Calculated properties

Calculations on orthorhombic Hf2Zr4TiVN4 (Imm2) with DFT-r2SCAN (remark: doubtful: the cell and its end members may not have kept one structure) yield an alloy formation enthalpy from the Amm2 parent compounds HfZr2TiN2 and HfZr2VN2 of 0.129 meV atom⁻¹.